Calculated properties

According to r²SCAN, cleavage through a sheet of interstitial N in the (100) plane of Cu (Fm-3m) (3.92 N per nm² or 1 per 4 primitive cells of the plane, neutral cell, cut between atomic planes 1.79 Å apart) has a normal traction Tn at rigid opening δ = 0.25 Å of 16.0 GPa, a normal traction Tn at rigid opening δ = 0.45 Å of 18.7 GPa, a normal traction Tn at rigid opening δ = 0.65 Å of 17.8 GPa, a normal traction Tn at rigid opening δ = 0.9 Å of 14.6 GPa, a normal traction Tn at rigid opening δ = 1.4 Å of 8.49 GPa and a normal traction Tn at rigid opening δ = 2.2 Å of 3.06 GPa.